The reaction Hf* + 4 F* + 2 CH3COOH(g) → Hf vacancy + HfF2(CH3COO)2(g) + 2 HF(g) at a top Hf atom (originally bonded to 6 F; already out on the surface, 6.3 Å from its lattice site) on m-HfO₂(1̄11) fluorinated to 18.3 F per nm² (surface: rebuilt, cell area: 1.31 nm²) was studied in HSE06-D3(BJ)//r2SCAN+rVV10 (remark: r2SCAN+rVV10 missed its lab check on which materials etch; the surface has many rebuilt forms, and lower ones may exist; the surface is metastable, as it has a lower form), where its overall reaction energy per atom removed equals 2.57 eV.